First-principles data

formula	symmetry	case	method	remark	specific surface energy [J/m^2]	experiment
(001) tetragonal NbWSi4 surface	I41/amd, no. 141	4.0 Å film	DFT-PBEsol	-	2.46	-
(110) CuAu-type BiLi surface	-	9.4 Å film	DFT-PBEsol	-	0.50	-
(010) orthorhombic In3PAsSb surface	Imm2, no. 44	4.4 Å film	DFT-PBEsol	-	0.44	-
(010) orthorhombic SnGaCa2 surface	Amm2, no. 38	9.1 Å film	DFT-PBEsol	-	0.88	-
(11-20) rhombohedral ZnGeCSe surface	R3m, no. 160	7.1 Å film	vdW-DF2	doubtful: it includes the strain energy of another functional's geometry	0.48	-
(001) orthorhombic VTa2C3 surface	Immm, no. 71	4.6 Å film	PET-MAD-S 1.6 (machine-learned potential)	-	3.96	-
(100) ferroelectric orthorhombic HfO2 surface	-	10.5 Å film	DFT-PBE	-	1.18	-
(110) zinc-blende AlP surface	F-43m, no. 216	5.8 Å film	PBE+D3(BJ)	-	1.25	-
(110) zinc-blende ZnS surface	F-43m, no. 216	9.5 Å film	PET-MAD-S 1.6 (machine-learned potential)	-	0.55	-
LaSO	Cmce	(110) surface, 10.7 Å film	PBEsol+D3(BJ)	doubtful: it includes the strain energy of another functional's geometry	1.31	-
(110) InSb surface	-	14.1 Å film	WC	doubtful: it includes the strain energy of another functional's geometry	0.44	-
(110) tetragonal ordered Mg0.5Zn0.5O surface	P4/mmm, no. 123	8.6 Å film	MACE-MPA-0 (machine-learned potential)	-	0.68	-
(10-11) hexagonal Au2La surface	P6/mmm, no. 191	10.8 Å film	DFT-PBEsol	-	0.85	-
(001) monoclinic Ag5Mg2 surface	C2/m, no. 12	6.6 Å film	MACE-MPA-0 (machine-learned potential)	-	0.91	-
(001) orthorhombic NbTa2Si6 surface	C222, no. 21	13.2 Å film	DFT-r2SCAN	doubtful: it includes the strain energy of another functional's geometry	2.56	-
(001) LiF surface	-	13.7 Å film	MS2	doubtful: it includes the strain energy of another functional's geometry	0.33	LiF (Fm-3m): surface energy = 0.34 J/m² (single crystal)
(110) CsCl-type CsI surface	-	12.7 Å film	PET-OMAD-S (machine-learned potential)	-	0.11	-
(11-20) trigonal ZnHgSSe surface	P3m1, no. 156	8.0 Å film	rSCAN	doubtful: it includes the strain energy of another functional's geometry	0.14	-
AuCuSn2	Imm2	(010) surface, 15.7 Å film	DFT-PBEsol	-	1.17	-
(010) orthorhombic NbVS4 surface	Cmmm, no. 65	8.3 Å film	DFT-PBE	doubtful: it includes the strain energy of another functional's geometry	0.19	-
(001) Au surface	-	8.2 Å film	DFT-PBE	doubtful: it includes the strain energy of another functional's geometry	0.90	Au (Fm-3m): mean surface energy = 1.41 J/m² (at melting point, in vacuum, zero creep)
(11-20) hexagonal SiPb surface	P63mc, no. 186	4.4 Å film	DFT (LDA)	doubtful: it includes the strain energy of another functional's geometry	0.61	-
(010) monoclinic ordered Ge0.5Si0.5O2 surface	Cc, no. 9	13.3 Å film	PET-MAD-S 1.6 (machine-learned potential)	-	1.26	-
(11-20) rhombohedral ReIrLi2O6 surface	R-3, no. 148	5.1 Å film	DFT-PBE	-	0.87	-
Co	Fm-3m	(111) surface, 22.1 Å film	MEAM (force field)	-	2.09	Co (Fm-3m): mean surface energy = 1.95 J/m² (solid-vapour, near melting point)
(110) B1 PbSe surface	-	4.4 Å film	PET-OMAD-S (machine-learned potential)	-	0.27	-
(110) cubic SnPd2Li surface	Fm-3m, no. 225	4.5 Å film	DFT-r2SCAN	doubtful: it includes the strain energy of another functional's geometry	0.93	-
W2Mo5	C2/m	(001) surface, 15.7 Å film	PET-OMAD-S (machine-learned potential)	-	3.37	-
(11-20) trigonal Cd2HgS2Se surface	P3m1, no. 156	8.4 Å film	Stillinger-Weber (force field)	-	0.77	-
(0001) hexagonal Cd3Sc surface	P63/mmc, no. 194	7.2 Å film	rev-vdW-DF2	doubtful: it includes the strain energy of another functional's geometry	0.97	-
InGaAsSb	R3m	(11-20) surface, 8.8 Å film	LAK	doubtful: it includes the strain energy of another functional's geometry	0.54	-
(11-20) trigonal Cd2BaSb2 surface	P-3m1, no. 164	4.9 Å film	DFT-PBE	-	0.36	-